{"compound": "5-atom Zn cluster on the bare m-HfO2(-111) surface", "system": "lowest flat-lying form", "method": "r2SCAN+rVV10", "remark": "the flat form isn't level", "minimum Zn-Zn interatomic distance in the cluster [Å]": 2.40, "nearest-neighbour distance to surface O [Å]": 1.99, "net Bader charge of the cluster [e]": 0.53, "Hirshfeld-partitioned net spin moment on the supported cluster [μB]": 0.0, "adhesion energy from a single-point free-cluster reference at the supported geometry (positive if bound) [eV]": 3.56}